{"formula": "Mo(CH3C(O)CC(CH3)O)(acac)2 adsorbed on Mo(110)", "case": "acac: acetylacetonate", "xc": "optB88-vdW//rev-vdW-DF2", "remark": "the same calculation in rev-vdW-DF2 missed its lab check; some starts fell apart, so it may be short-lived", "formation energy (against Mo(s), CH4(g), H2O(g) and H2(g)) [eV]": 8.76}
{"formula": "wurtzite GaN with Zn on 12.5% of the cation sites and Mo on 4.17% of the cation sites", "case": "stress-free, one quasi-random Ga40Zn6Mo2N48 cell", "xc": "HSE06", "remark": "the same calculation in r2SCAN+rVV10 missed its lab check", "optical permittivity perpendicular to c": 5.49, "optical permittivity along c": 5.72}
{"formula": "vdW stack of 4 MoSe2 monolayers in AbA/BcB/AbA/BaB registry", "case": "stacking sequence read from the bottom up, capital letters denote anions", "xc": "HSE06 on r2SCAN+rVV10 geometries", "remark": "not checked against measurements", "theoretical band gap [eV]": 1.54}
{"formula": "amorphous oxide with a metal composition of In:Ga:Zn = 1:4:1", "case": "12 non-hydroxyl O atoms (those within 4 Å of the defect) at interstitial H (charge -1; as a hydroxyl; nearest metals Ga at 2.4 Å, Zn at 2.5 Å, Zn at 2.5 Å, Ga at 2.8 Å and In at 3.0 Å)", "xc": "r2SCAN", "remark": "not checked against measurements; a learned potential made the glass; it may ionize in a larger cell; metals trap two of the electrons, and in HSE06 such forms are almost never as stable as charge +1; without the cell's charged background, about 0.2 eV higher per unit of positive charge", "mean initial-state O 1s binding-energy shift (relative to the same atoms without the defect) [eV]": 0.02}
{"formula": "dissociation of adsorbed CHCHCHCHCHO into adsorbed CHCHCHCCHO and H on Ir(111)", "xc": "RPBE//rev-vdW-DF2", "remark": "not checked against measurements", "reaction energy (each species adsorbed separately) [eV]": -0.27}
{"formula": "alpha-alumina", "case": "oxygen monovacancy (V_O), neutral charge state", "xc": "HSE06", "remark": "a lower structure may have been missed; this charge state may not be the stable one", "distance from the vacant site to Al (the 2 nearest Al) [Å]": 1.75, "distance from the vacant site to Al (the 3rd to 4th nearest Al) [Å]": 1.98}
{"formula": "diffusion of the Si self-interstitial in bulk B20 CoSi", "xc": "r2SCAN+rVV10", "remark": "the same calculation in r2SCAN missed its lab check; the defect's lowest form includes an antisite, and might come apart", "migration barrier [eV]": 0.81}
{"formula": "reaction Ti(N(CH3)2)2(NH)Cl* → Ti(N(CH3)2)2NCl* + H* on N/Ti-terminated TiN(100)", "xc": "rev-vdW-DF2", "remark": "this method missed its lab check", "activation barrier from the adsorbed reactant [eV]": 1.58}
{"formula": "wurtzite-type GaN with boron substituted on 4.17% of the cation sites", "case": "(0001) film, εxx = εyy = 0%, single SQS cell (Ga46B2N48), single ferroelectric domain", "xc": "r2SCAN+rVV10", "remark": "not checked against measurements", "elastic constant C11 [GPa]": 374, "elastic constant C12 [GPa]": 138, "elastic constant C13 [GPa]": 100, "elastic constant C33 [GPa]": 414, "elastic constant C44 [GPa]": 100}
{"formula": "free-electron attachment to gas-phase In(OH2) producing the atomic indium anion and neutral H2O", "xc": "B2GP-PLYP-D3(BJ)//ωB97X-D3(BJ)", "remark": "not checked against measurements; an atom's spin-orbit lowering may be too small", "thermochemical threshold energy at 0 K [eV]": -0.10}
{"formula": "LaNiIn4", "sg": "Cmcm, No. 63", "case": "relaxed using the r2SCAN functional, a the shortest axis and b the longest", "xc": "PBEsol + Boltzmann transport with a constant mean free path", "remark": "the same calculation in r2SCAN missed its lab check; a component's sign depends on the scattering that is assumed", "ordinary weak-field Hall coefficient at 295 K (negative if electron-like) (field along a) [×10⁻¹⁰ m³/C]": -0.111, "ordinary weak-field Hall coefficient at 295 K (negative if electron-like) (field along b) [×10⁻¹⁰ m³/C]": 3.61, "ordinary weak-field Hall coefficient at 295 K (negative if electron-like) (field along c) [×10⁻¹⁰ m³/C]": 3.44, "ordinary weak-field Hall coefficient at 295 K (negative if electron-like) (averaged over directions) [×10⁻¹⁰ m³/C]": 2.31}
{"formula": "HF-promoted Si–N hydrolysis of the silicon nitride model cluster Si(NH2)2F-NHSiH3 in water", "case": "3 additional explicit water molecules, 1 M etchant, associative mechanism", "xc": "r2SCAN-D4/SMD//B3LYP-D4", "remark": "this method missed its lab check", "Gibbs energy of the third intermediate relative to the separated reactants (adduct, 25 °C) [kJ/mol]": -51.8, "Gibbs energy of the fourth transition state relative to the separated reactants (Si-O forms, 25 °C) [kJ/mol]": -39.0, "Gibbs energy of the fourth intermediate relative to the separated reactants (adduct, 25 °C) [kJ/mol]": -39.6, "Gibbs energy of the fifth transition state relative to the separated reactants (2 H transfers, 25 °C) [kJ/mol]": -39.5, "Gibbs energy of the fifth intermediate relative to the separated reactants (adduct, 25 °C) [kJ/mol]": -44.7, "Gibbs energy of the sixth transition state relative to the separated reactants (2 H transfers, 25 °C) [kJ/mol]": -37.8}
{"formula": "dissociation of Al(CH3CH(CH2)CH3)2F* into Al(CH3CH(CH2)CH3)2* and F* on Al/Rh-terminated RhAl(110)", "xc": "harmonic transition-state theory on rev-vdW-DF2", "remark": "this method missed its lab check on barriers", "log10 of the forward rate constant in s⁻¹ (200 °C)": 4.3, "log10 of the forward rate constant in s⁻¹ (300 °C)": 5.9, "log10 of the forward rate constant in s⁻¹ (400 °C)": 7.1, "log10 of the backward rate constant in s⁻¹ (300 °C, per site at unit coverages)": 9.8, "log10 of the reaction probability per collision from the gas (300 °C)": 0.0}
{"formula": "amorphous oxide with a metal composition of In:Ga:Zn = 4:2:3", "case": "In atom (neighbours O at 2.05, 2.16, 2.16, 2.21 and 2.38 Å; nearest metal Zn at 3.19 Å; 2.38 Å from the defect) at an O vacancy (charge +2; the missing O was bonded to 3 In and 1 Ga; nearest metals In at 2.0 Å, In at 2.4 Å, In at 2.7 Å, Ga at 2.9 Å and In at 3.2 Å)", "xc": "r2SCAN ΔSCF", "remark": "not checked against measurements; a learned potential made the glass; without the cell's charged background, about 0.2 eV higher per unit of positive charge", "core-level In 3d binding-energy shift (relative to its element's mean in the defect-free film) [eV]": 0.48}
{"formula": "model SiOCH: methylated a-SiO2, 2.8 Si-CH3 nm⁻², 1.4 OH nm⁻²", "case": "(tert-butyl)phosphine adsorbed, slab cell with a surface area of 1.45 nm²", "xc": "transition-state theory on optB88-vdW//r2SCAN+rVV10", "remark": "not checked against measurements; one patch of a glass that a learned potential made; the slab may have a lower form", "Arrhenius activation energy of molecular desorption (250 °C) [eV]": 0.70, "log10 of the rate constant of molecular desorption in s⁻¹ (150 °C)": 8.3, "log10 of the rate constant of molecular desorption in s⁻¹ (250 °C)": 9.9, "log10 of the rate constant of molecular desorption in s⁻¹ (350 °C)": 11.0, "log10 of the rate constant of molecular desorption in s⁻¹ (450 °C)": 11.7}
{"formula": "epitaxial Al0.25Ga0.75N on GaN(0001) with no misfit strain relaxation", "case": "Al atom (bonded to 4 N at 1.86 to 1.91 Å; 3.8 Å from the defect's centre; 1.6 Å into the Al0.25Ga0.75N from the interface at the Ga face (0001) of GaN) at interstitial H (charge -1; 2.3 Å into the Al0.25Ga0.75N from the interface at the Ga face (0001) of GaN) in a stack", "xc": "PBEsol ΔSCF on HSE06 geometries", "remark": "atoms' shifts narrowly missed their lab check; one small model of the interface; the alloy is an ordered stand-in; the frozen core made Al's shifts 12% off in test molecules", "core-level Al 2p binding-energy shift (relative to the same atom without the defect) [eV]": -0.48, "initial-state part of the Al 2p shift (relative to the same atom without the defect) [eV]": -0.48, "final-state (screening) part of the Al 2p shift (relative to the same atom without the defect) [eV]": 0.00}
{"formula": "the reaction CH2CHC* → CHCHC* + H* on Al-terminated Al3Ti(110)", "xc": "r2SCAN+rVV10//rev-vdW-DF2", "remark": "the same calculation in rev-vdW-DF2 missed its lab check", "activation barrier from the adsorbed reactant [eV]": 1.38}
{"formula": "Ga-Zn-O in the amorphous phase (Ga:Zn at. ratio 2:1)", "case": "O vacancy (charge +1; the missing O was bonded to 2 Ga and 1 Zn; nearest metals Ga at 1.7 Å, Ga at 1.8 Å, Zn at 2.2 Å, Zn at 3.0 Å and Ga at 3.0 Å)", "xc": "HSE06 on r2SCAN geometries", "remark": "not checked against measurements; a learned potential made the glass; this form is never the stable one in HSE06", "standard deviation of the whole ESR pattern from In, Ga and H hyperfine splittings [mT]": 61.0, "standard deviation of the whole ESR pattern from In, Ga and H hyperfine splittings (without the nucleus that adds most) [mT]": 15.8, "participation ratio of the spin (as a share of a cell of about 170 atoms)": 0.043}
{"formula": "the asymmetric 43.1° grain boundary (3 -15 5)/(13 -9 3) (Σ37) in fluorite NiSi2", "xc": "r2SCAN", "remark": "not checked against measurements", "grain boundary energy [J/m²]": 1.03}
{"formula": "an N vacancy near the interface of pseudomorphic Al0.5Ga0.5N on GaN(0001)", "case": "1.0 Å into the Al0.5Ga0.5N from interface 1, the Ga face, (0001), of GaN against Al0.5Ga0.5N, at a site bonded to 1 Al + 3 Ga", "xc": "HSE06", "remark": "one site in one model; this method missed its lab check", "effective correlation energy U (charge +2) [eV]": -0.07, "effective correlation energy U (charge +1) [eV]": 2.72, "effective correlation energy U (charge 0) [eV]": 0.15}
{"formula": "the aqueous cleavage of the In-P bond of In(OH)2(H2O)-PH2 (a cluster model of InP) by acetic acid", "case": "3 further explicit waters, etchant at 1 mol/L, a path on which the metal first binds the new group", "xc": "ωB97M-V/SMD//B3LYP-D4", "remark": "this method missed its lab check; includes the metal's uptake of water; the metal may hold too few waters", "electronic energy of the third intermediate relative to the separated reactants (with the bond whole and a new group other than water on the metal) [kJ/mol]": -66.7, "electronic energy of the fourth transition state relative to the separated reactants (In-P breaks) [kJ/mol]": -60.0, "electronic energy of the product complex relative to the separated reactants [kJ/mol]": -59.7}
{"formula": "GaN:Sc (4.17 cat%), layered hexagonal structure with the layers fixed flat", "case": "σ = 0, single SQS configuration, Ga46Sc2N48", "xc": "r2SCAN+rVV10", "lattice constant a [Å]": 3.320, "lattice constant c [Å]": 4.680}
{"formula": "L12 TiPt3", "sg": "Pm-3m", "case": "r2SCAN structure", "xc": "r2SCAN + spin-orbit coupling + Boltzmann transport with a constant relaxation time", "remark": "the same calculation in r2SCAN missed its lab check on Hall coefficients for a constant mean free path; the mean Hall coefficient's sign depends on the scattering that is assumed; may not be converged", "ordinary weak-field Hall coefficient at 295 K (negative if electron-like) [×10⁻¹⁰ m³/C]": 6.33}
{"formula": "H-modified Cu(111) (13.7 H nm⁻² added to the bare surface)", "case": "recoil ejection of Cu from the surface, kick along the outward normal to the Cu atom, which has 9 Cu-Cu and 3 Cu-H bonds to the surface and lies 0.79 Å below the highest atom, 0.66 nm² cell at 0 K, one trajectory after a recoil of 5.653 eV", "xc": "r2SCAN molecular dynamics", "gain in potential energy (at 130.55 fs) [eV]": 4.97, "gain in potential energy (at 174.55 fs) [eV]": 5.15}
{"formula": "nitrogen incorporated in place of oxygen in a low-density amorphous InGaZnO4 network (mass density 5.53 g/cm³)", "case": "nearest neighbors of the original O atom: Zn (2.07 Å), In (2.09 Å), In (2.15 Å), Zn (2.17 Å)", "xc": "HSE06", "remark": "a learned potential made the glass; not checked against measurements, and a related check on crystals missed; a single hole may be bound too weakly; one site in one model", "effective correlation energy U [eV]": 0.79}
{"formula": "In-Ga-O in the amorphous phase (In:Ga at. ratio 1:5)", "case": "O atom (bonded to 1 In and 2 Ga; 3.43 Å from the defect) at an O vacancy (charge +2; the missing O was bonded to 1 In and 2 Ga; nearest metals Ga at 2.0 Å, In at 2.4 Å, Ga at 2.5 Å, Ga at 3.4 Å and Ga at 3.7 Å)", "xc": "HSE06 on r2SCAN geometries", "remark": "such values missed their lab check; a learned potential made the glass; the structure isn't a minimum in HSE06; includes a lasting rearrangement of the glass", "quadrupole coupling C_Q of ¹⁷O [MHz]": 4.51}
{"formula": "ZrNi2Si2", "sg": "I4/mmm, No. 139", "xc": "r2SCAN + Boltzmann transport", "remark": "this method missed its lab check", "phonon-limited resistivity at 673 K (along a) [μΩ cm]": 38.8, "phonon-limited resistivity at 673 K (along c) [μΩ cm]": 21.0, "phonon-limited resistivity at 673 K (averaged over directions) [μΩ cm]": 30.3}
{"formula": "beta-gallium oxide", "case": "(Ge_Ga + V_O) complex, q = +1, sites: O (3 Ga at 1.84–1.94 Å) and Ga (4 O at 1.84–1.87 Å)", "xc": "r2SCAN", "Bader charge of Ga (one atom 2.0 Å from the defect's centre) [e]": 1.61, "Bader charge of O (mean over 3 atoms 2.3 Å from the defect's centre) [e]": -1.29, "Bader charge of Ga (one atom 2.7 Å from the defect's centre) [e]": 1.91, "Bader charge of O (one atom 2.8 Å from the defect's centre) [e]": -1.31, "Bader charge of O (one atom 2.9 Å from the defect's centre) [e]": -1.29, "Bader charge of O (mean over 3 atoms 3.0 Å from the defect's centre) [e]": -1.29}
{"formula": "β-Si3N4(0001) with 6.0 OH/nm² and 6.0 NH/nm²", "case": "reaction O-H* + HfCl4 → O-HfCl3* + HCl, slab cell with a surface area of 1.50 nm²", "xc": "HSE06-D3(BJ)//r2SCAN+rVV10", "remark": "r2SCAN+rVV10 missed its lab check on barriers; a lower path may exist; the slab has a lower form", "transition-state energy (relative to the separated reactants) [eV]": 0.02}
{"formula": "Ni2Ge", "sg": "Pnma", "case": "r2SCAN structure, axes b < a < c", "xc": "PBEsol + Boltzmann transport with a constant mean free path", "remark": "the same calculation in r2SCAN missed its lab check; the mean Hall coefficient's sign depends on the scattering that is assumed", "ordinary weak-field Hall coefficient at 295 K (negative if electron-like) (field along a) [×10⁻¹⁰ m³/C]": -0.348, "ordinary weak-field Hall coefficient at 295 K (negative if electron-like) (field along b) [×10⁻¹⁰ m³/C]": -1.88, "ordinary weak-field Hall coefficient at 295 K (negative if electron-like) (field along c) [×10⁻¹⁰ m³/C]": -0.060, "ordinary weak-field Hall coefficient at 295 K (negative if electron-like) (averaged over directions) [×10⁻¹⁰ m³/C]": -0.764}
{"formula": "an isolated pair of neutral F and Sn atoms", "case": "lowest electronic state found", "xc": "scalar-relativistic r2SCAN", "highest occupied orbital energy (1.1 Å apart) [eV]": -3.39, "highest occupied orbital energy (1.2 Å apart) [eV]": -3.29, "highest occupied orbital energy (1.3 Å apart) [eV]": -3.31, "highest occupied orbital energy (1.4 Å apart) [eV]": -3.40, "highest occupied orbital energy (1.5 Å apart) [eV]": -3.53, "highest occupied orbital energy (1.6 Å apart) [eV]": -3.67}
{"formula": "Ru(CH3C(O)CC(CH3)O)(acac)(CO)2 adsorbed on Al-terminated RuAl(100)", "case": "acac: acetylacetonate", "xc": "r2SCAN+rVV10//rev-vdW-DF2", "remark": "the same calculation in rev-vdW-DF2 missed its lab check; a bond is so stretched that an adsorbate may be little more than its pieces", "formation energy (against Ru(s), CH4(g), H2O(g) and H2(g)) [eV]": 11.63}